Computed values

SCAN predicts that B2 cobalt aluminide (remark: doubtful) has a N(E) within ~0.4 eV of E_F of 0.364 states/eV per atom.

r²SCAN+SOC predicts that a neutral In-on-Ti antisite (next to 2 Ag, 4 In and 8 Ti) in Ti2AgIn (space group P4mm) (32-atom cell) has a N(E) within ~0.4 eV of E_F of 0.783 states/eV per atom.

r²SCAN predicts that GaBe3 (space group P-6m2, No. 187) has a N(E) within ~0.4 eV of E_F of 0.202 states/eV per atom.

GGA-PBEsol gives Y incorporated on the Zr sublattice in Ti2Zr (space group P6/mmm, No. 191) (16.7% Y) a N(E) within ~0.4 eV of E_F of 1.122 states/eV per atom.

r²SCAN predicts that Nb incorporated on the Hf sublattice in B1 hafnium mononitride (1 in 27) has a N(E) within ~0.4 eV of E_F of 0.284 states/eV per atom.

LAK predicts that a neutral missing Al atom in Al2RhLi (space group Fm-3m, No. 225) (32-atom cell) has a N(E) within ~0.4 eV of E_F of 0.355 states/eV per atom.

GGA-PBEsol predicts that W incorporated on the Mo sublattice in Mo2Ta2CN (space group I-4m2, No. 119) (1 in 10) has a N(E) within ~0.4 eV of E_F of 0.450 states/eV per atom.

LDA predicts that a neutral missing C atom in Si4GeC3 (space group P-43m, No. 215) (32-atom cell) has a N(E) within ~0.4 eV of E_F of 0.046 states/eV per atom.

PW91 predicts that a Re substitutional in Mo (molybdenum) (12.5% Re) has a N(E) within ~0.4 eV of E_F of 0.761 states/eV per atom.

r²SCAN predicts that In incorporated on the Sn sublattice (site 1 of 4) in Sn4GeSi3 (space group R3m, No. 160) (under +1% of biaxial strain in the (0001) plane, 25% In) has a N(E) within ~0.4 eV of E_F of 0.208 states/eV per atom.

r²SCAN predicts that PtSnSSe3 (space group P3m1, No. 156) has a N(E) within ~0.4 eV of E_F of 0.137 states/eV per atom.

r²SCAN gives CoNi4Si10 (space group Immm) a N(E) within ~0.4 eV of E_F of 0.197 states/eV per atom.

r²SCAN gives Mo3TaCN3 (space group P3m1, No. 156) a N(E) within ~0.4 eV of E_F of 0.321 states/eV per atom.

GGA-PBEsol gives a neutral missing Pd atom in NiAs-type palladium monotelluride (32-atom cell) a N(E) within ~0.4 eV of E_F of 0.511 states/eV per atom.

r²SCAN predicts that GaIn5N3As3 (space group P31m, No. 157) has a N(E) within ~0.4 eV of E_F of 0.170 states/eV per atom.

GGA-PBE gives a neutral missing Cu atom in Al8Cu4Y (space group Immm, No. 71) (26-atom cell) a N(E) within ~0.4 eV of E_F of 0.278 states/eV per atom.

GGA-PBEsol predicts that Si2CGe (space group R3m, No. 160) has a N(E) within ~0.4 eV of E_F of 0.268 states/eV per atom.

BLYP predicts that a neutral Ca-on-Ir antisite in SrCaIr3O8 (space group R3m) (26-atom cell) has a N(E) within ~0.4 eV of E_F of 0.540 states/eV per atom.

GGA-PBE predicts that NiPdSi2 (space group Pmn21, No. 31) has a N(E) within ~0.4 eV of E_F of 0.305 states/eV per atom.

GGA-PBEsol predicts that In incorporated on the Pd sublattice in AuPd (space group R-3m, No. 166) (under +0.8% of biaxial strain in the (0001) plane ({111} on the underlying cubic axes), 1 in 16) has a N(E) within ~0.4 eV of E_F of 0.555 states/eV per atom.

r²SCAN predicts that a neutral Ti vacancy (8-fold site) in Ti5Ge3 (space group P63/mcm) (32-atom cell) has a N(E) within ~0.4 eV of E_F of 0.701 states/eV per atom.

GGA-PBEsol predicts that a neutral missing Ga atom (site 1 of 2) in Ga2ZrScGe2 (space group Amm2, No. 38) (36-atom cell) has a N(E) within ~0.4 eV of E_F of 0.426 states/eV per atom.

GGA-PBEsol predicts that LaPt3Si (space group Pm) has a N(E) within ~0.4 eV of E_F of 0.484 states/eV per atom.

GGA-PBE predicts that ZrGeSi (space group F222, No. 22) has a N(E) within ~0.4 eV of E_F of 0.333 states/eV per atom.